MgPd2Au2 in C2/m by r2SCAN -> real permittivity ε′ at 633 nm -6.4, Im(ε) at 633 nm 15
TaPd4Pt in C2/m by r2SCAN -> real permittivity ε′ at 633 nm 3.3, Im(ε) at 633 nm 27